Simulation summary

Bi3Zr5 (P63/mcm), (0001) face
functional: r2SCAN
remark: on (0001), next to Zr
barrier to splitting gaseous CH4 in r2SCAN: 0.24 eV
barrier to splitting adsorbed CH4 in r2SCAN: 0.44 eV
transition-state energy for splitting CH4 in r2SCAN: 0.24 eV
energy of CH4's fragments side by side in r2SCAN: -0.86 eV

Cu11NiCa12As12 (P-62m), (11-24) face
functional: r2SCAN
remark: on the NiCu5As6 side of (11−24), C next to Ca and Ni, H to Ni
barrier to splitting gaseous CH4 in r2SCAN: 0.17 eV
barrier to splitting adsorbed CH4 in r2SCAN: 0.35 eV
transition-state energy for splitting CH4 in r2SCAN: 0.17 eV

Ti2HfBa3N6 (C2/m), (001) face
functional: r2SCAN
remark: on (001), C next to Ba, H to Ba and N
barrier to splitting gaseous CH4 in r2SCAN: 0.38 eV
barrier to splitting adsorbed CH4 in r2SCAN: 0.51 eV
transition-state energy for splitting CH4 in r2SCAN: 0.38 eV

AlNb3Hf2GeSi2 (Pnma), (101) face
functional: r2SCAN
remark: on (101), next to Hf and Nb
barrier to splitting gaseous CH4 in r2SCAN: 0.11 eV
barrier to splitting adsorbed CH4 in r2SCAN: 0.42 eV
transition-state energy for splitting CH4 in r2SCAN: 0.11 eV

RhCu3H (P3m1), (0001) surface
functional: r2SCAN
remark: on the RhCu3 side of (0001), next to Rh
barrier to splitting gaseous CH4 in r2SCAN: 0.50 eV
barrier to splitting adsorbed CH4 in r2SCAN: 0.69 eV
transition-state energy for splitting CH4 in r2SCAN: 0.50 eV

Bi17RhMg18CaNa17 (P4mm), (001) face
functional: r2SCAN
remark: on the Na side of (001), next to Rh
barrier to splitting gaseous CH4 in r2SCAN: 0.53 eV
barrier to splitting adsorbed CH4 in r2SCAN: 0.64 eV
transition-state energy for splitting CH4 in r2SCAN: 0.53 eV
energy of CH4's fragments side by side in r2SCAN: -0.28 eV

ilmenite-type TiZnO3 (R-3), (0001) face
functional: r2SCAN
remark: on (0001), C next to Zn, H to O and Zn
barrier to splitting gaseous CH4 in r2SCAN: 1.19 eV
barrier to splitting adsorbed CH4 in r2SCAN: 1.36 eV
transition-state energy for splitting CH4 in r2SCAN: 1.19 eV

ZrTi3Si4 (Pmmn), (112) surface
functional: r2SCAN
remark: on (112), C next to Zr, H to Si and Zr
barrier to splitting gaseous CH4 in r2SCAN: 0.94 eV
barrier to splitting adsorbed CH4 in r2SCAN: 1.19 eV
transition-state energy for splitting CH4 in r2SCAN: 0.94 eV
energy of CH4's fragments side by side in r2SCAN: 0.39 eV